First-principles data

We ran DFT-PBEsol on the band of the rock of CH3 bonded to Si (mixed with the antisymmetric Si-C stretch of CH3 bonded to Si; the 3rd highest in wavenumber of 3 such; 2 modes per cell) at the reacting site after the step SiMe3(NMe2) → SiMe3* + NMe2* on p(2×2) asymmetric-dimer phase of bare Ge(100) (1.3 nm² cell) (remark: not checked against measurements; the product may have lower forms; rough, from few k-points) and found that its infrared intensity (per cell, summed over both in-plane directions) is 33 km/mol.
We ran rev-vdW-DF2 on the band of the bend of SiH bonded to three Si (2 modes per cell) at the reacting site after the step SbH3(g) → SbH2* + H* (at the two atoms of one dimer (bare Si and bare Si)) on bare silicon (001) surface with a 2×1 reconstruction (2.4 nm² cell) (remark: not checked against measurements; the product may have lower forms) and found that its infrared intensity (per cell, field normal to the surface) is 0.5 km/mol.
We ran DFT-PBEsol on the band of the O-H stretch of weakly hydrogen-bonded OH bonded to Si (the lower in wavenumber of 2 such; 2 modes per cell) at the reacting site before the step O-H* + SiPh(OMe)3 → O-SiPh(OMe)2* + MeOH on (101) surface of α-cristobalite SiO₂ with 4.9 Q³ silanols/nm² (1.6 nm² cell) (remark: not checked against measurements) and found that its infrared intensity (per cell, field normal to the surface) is 30 km/mol.
When the band of the Ga-O stretch of OH bonded to Ga (one mode per cell) at the reacting site after the step O-Si(SiCl3)Cl2* + H2O → O-Si(SiCl3)Cl(OH)* + HCl (earlier: Si2Cl6 binds at O-H and loses Cl as HCl; SiCl3 = trichlorosilyl) on amorphous InGaZnO₄ with 6.9 OH/nm² (1.2 nm² cell) is calculated with DFT-PBEsol (remark: not checked against measurements; one small patch, and a learned potential made the glass; another conformer than in r2SCAN+rVV10; the product may have lower forms), the infrared intensity (per cell, field normal to the surface) is 65 km/mol.
When the band of the O-H stretch of weakly hydrogen-bonded OH bonded to two Zr (one mode per cell) at the reacting site after the step O-H* + HfCl4 → O-HfCl3* + HCl on hydroxylated monoclinic ZrO2(-111), with 4.5 bridging OH per nm² (1.3 nm² cell) is calculated with rev-vdW-DF2 (remark: not checked against measurements; the product may have lower forms), the infrared intensity (per cell, field normal to the surface) is 11 km/mol.
When the band of the scissor of NH2 bonded to Ru and Si (one mode per cell) at the reacting site after the step Ru(dmbd)(CO)3 → Ru(dmbd)(CO)2* + CO (dmbd = 2,3-dimethylbutadiene) on β-Si3N4(0001) with 6.0 NH2 and 6.0 NH per nm² (1.5 nm² cell) is calculated with r2SCAN+rVV10 (remark: not checked against measurements; the product may have lower forms), the infrared intensity (per cell, field normal to the surface) is 3.0 km/mol.
When the band of the Hf-O stretch of OH bonded to two Hf (mixed with the bend of OH bonded to two Hf; the higher in wavenumber of 2 such; one mode per cell) at the reacting site after the step O-H* + HfBr4 → O-HfBr3* + HBr on hydroxylated m-HfO₂(1̄11) surface (OH coverage: 2.3 nm⁻² terminal, 2.3 nm⁻² bridging) (1.3 nm² cell) is calculated with DFT-PBEsol (remark: not checked against measurements; the product may have lower forms; less sure, as it couples to atoms that were held), the infrared intensity (per cell, field normal to the surface) is 0.4 km/mol.
When the band of the O-C stretch of CH3 bonded to O (one mode per cell) at the reacting site before the step OMe* → H2C=O* + H* (earlier: OMe is adsorbed alone) on Mo(110) with no preadsorbed species (1.1 nm² cell) is calculated with DFT-PBEsol (remark: not checked against measurements), the infrared intensity (per cell, field normal to the surface) is 41 km/mol.
When the band of the bend of CH bonded to two C and W (mixed with the C-N stretch of NH bonded to C and two W; the 2nd highest in wavenumber of 7 such; 2 modes per cell) at the reacting site after the step aniline → NHPh* + H* (aniline dissociates at a bond to H) on W(110) with no preadsorbed species (1.1 nm² cell) is calculated with r2SCAN+rVV10 (remark: not checked against measurements; the product may have lower forms), the infrared intensity (per cell, field normal to the surface) is 0.2 km/mol.
When the band of the antisymmetric deformation of CH3 bonded to Al (10 modes per cell) at the reacting site after the step O-SiMe3* + Al2Me6 → O-Al2Me5* + SiMe4 (earlier: SiMe3(NMe2) binds at O-H and loses NMe2 as HNMe2) on hydroxylated α-Al₂O₃(0001) surface with 15.3 bridging OH groups per nm² (1.4 nm² cell) is calculated with DFT-PBEsol (remark: not checked against measurements; the product may have lower forms), the infrared intensity (per cell, field normal to the surface) is 9.2 km/mol.
When the band of the Hf-O stretch of O bonded to Hf and three La (mixed with the La-O stretch of O bonded to Hf and three La; one mode per cell) at the reacting site before the step O-HfCl3* + H2O → O-HfCl2(OH)* + HCl (earlier: HfCl4 binds at O-H and loses Cl as HCl) on hydroxylated h-La₂O₃(0001) slab carrying 10.0 OH groups per nm² (1.2 nm² cell) is calculated with DFT-PBEsol (remark: not checked against measurements; one of several forms of this termination; rough, from few k-points), the infrared intensity (per cell, summed over both in-plane directions) is 30 km/mol.
We ran DFT-PBEsol on the band of the antisymmetric deformation of CH3 bonded to three Ru (the lower in wavenumber of 2 such; one mode per cell) at the reacting site before the step Me* + H* → CH4 (earlier: CH4 dissociates at a bond to H) on bare Ru(0001) (1.0 nm² cell) (remark: not checked against measurements) and found that its infrared intensity (per cell, field normal to the surface) is 0.4 km/mol.
When the band of the symmetric C-H stretch of CH3 bonded to Si (3 modes per cell) at the reacting site before the step SiMe3* → SiMe2* + Me* (earlier: SiMe3(NMe2) dissociates at its bond to NMe2) on Ir(111) with no preadsorbed species (1.0 nm² cell) is calculated with DFT-PBEsol (remark: not checked against measurements), the infrared intensity (per cell, field normal to the surface) is 7.1 km/mol.